DFT results

monoclinic zirconium oxide (space group P2_1/c, monoclinic), Cl-for-O substitution complexed with an Y-for-Zr substitution by HSE06 (remark: the host may rearrange around Cl_O–Y_Zr(+2)) => net spin moment at charge +2 0 Bohr magnetons
antiperovskite Sr3SnO (space group Pm-3m, cubic), N-for-Sn substitution by HSE06 => charge-state transition level (+1/0) referenced to the VBM 0.16 eV, charge-state transition level (+1/0) under the CBM 0.00 eV
silver cadmium gallium selenide AgCd2GaSe4 (space group I-42m, tetragonal), Ag vacancy by DD-RSH-CAM (remark: further charges may be stable) => charge-state transition level (+1/-1) referenced to the VBM 0.25 eV, charge-state transition level (+1/-1) under the CBM 1.69 eV
copper zinc aluminum telluride CuZn2AlTe4 (space group I-42m, tetragonal), Li-for-Zn substitution, in the growth that favours it most by r2SCAN+rVV10 with HSE06 band edges => formation energy with the Fermi level at midgap -0.26 eV
cubic gallium(III) arsenide, As on the Ga site complexed with an In-for-Ga substitution by HSE06 => charge-state transition level (+2/+1) referenced to the VBM 0.50 eV, charge-state transition level (+2/+1) under the CBM 0.85 eV, charge-state transition level (+1/0) referenced to the VBM 0.86 eV, charge-state transition level (+1/0) under the CBM 0.49 eV
Ag4P2S7 (space group C2/c, monoclinic), Ag self-interstitial by r2SCAN with HSE06 band edges => 0–0 transition energy for hole capture starting from charge state -1 1.62 eV, relaxation energy E_rel (hole capture, initial charge -1) 0.54 eV, average phonon energy for hole capture in charge state -1 26 meV, Huang–Rhys factor S (lower bound, hole capture, q = -1) 20.5, classical energy barrier for hole capture by multiphonon emission at charge -1 0.54 eV, luminescence band maximum for radiative capture of a hole by the defect with charge -1 1.08 eV
K2PO3F (space group Pnma), (001) surface, ending in K over 2 O, from the bulk band edges by HSE06 => electron affinity (EA) -0.33 eV
beta-trilithium phosphate (space group Pmn2_1, orthorhombic), Pm-for-Li substitution, site 2a at 0 0.16 0 by r2SCAN with HSE06 band edges (remark: further charges may be stable) => 0–0 transition energy for hole capture starting from charge state 0 4.92 eV, relaxation energy E_rel (hole capture, initial charge 0) 2.48 eV, average phonon energy for hole capture in charge state 0 51 meV, classical energy barrier for hole capture by multiphonon emission at charge 0 0.60 eV, luminescence band maximum for radiative capture of a hole by the defect with charge 0 2.45 eV, spectral width of the emission at T = 300 K (h⁺ capture, initial q = 0) 0.96 eV